Computed values

Crystal, Space group, System, Functional, Remark, Result
ordered Mg0.75Cd0.25S, No. 215, -, PBEsol+D3, -, calculated widest DOS gap near the Fermi level EF 2.678 eV; calculated gap between the highest occupied and lowest unoccupied levels 2.678 eV
CeNiAs, No. 187, "Sb on the As site (SbAs), 1-in-8 replacement", PBEsol+SOC, -, net spin magnetization integrated over the cell 4.368 Bohr magnetons; largest local magnetic moment (spin contribution) 0.446 Bohr magnetons; magnitude of the largest atomic orbital magnetic moment 0.265 Bohr magnetons
Hf5C4N, No. 12, -, PET-OMat-S (machine-learned potential), -, formation energy -1.22 eV atom⁻¹
Sr2Au3CuGa4, No. 21, "neutral N interstitial (N_i), vs. pure elements, 30 atoms/cell", HSE06, doubtful: it includes the strain energy of another functional's geometry, E_f 0.89 eV
Ti2Pd3Ag, No. 99, "Cd on the Ag site (CdAg), 1-in-4 replacement", LDA, doubtful: it includes the strain energy of another functional's geometry, substitutional energy -0.25 eV
BaPdZnSb2, No. 67, "Bi on the Sb site (BiSb) (4-fold site), 1-in-12 replacement", BEEF-vdW, doubtful: it includes the strain energy of another functional's geometry, substitutional energy 0.34 eV
Ag2Al3, No. 166, "(10-11)-oriented surface, film thickness 7.6 Å", HSE06, -, work function φ 4.23 eV
Ta4AlGe, No. 124, "Nb on the Ta site (NbTa), 1-in-16 replacement", optPBE-vdW, doubtful: it includes the strain energy of another functional's geometry, substitutional energy -0.11 eV
HfZr2Cu, No. 123, "(110)-oriented surface, film thickness 11.1 Å", HSE06, doubtful: it includes the strain energy of another functional's geometry, γ_surf 1.78 J/m^2
InAuZrTe3, P21/m, "(010) surface, 8.1 Å film", r²SCAN, doubtful: it includes the strain energy of another functional's geometry, γ_surf 0.31 J/m^2
Cs2Li3GaO4, No. 72, "Ni on the Li site (NiLi) (site 2 of 2), 1-in-12 replacement", PBEsol+DMFT, -, largest local d moment surviving at long times in the paramagnet 0.970 Bohr magnetons; largest instantaneous d-shell magnetic moment 1.027 Bohr magnetons
Pt5Cu4, No. 139, "(100)-oriented surface, film thickness 12.1 Å", LDA, doubtful: it includes the strain energy of another functional's geometry, γ_surf 2.32 J/m^2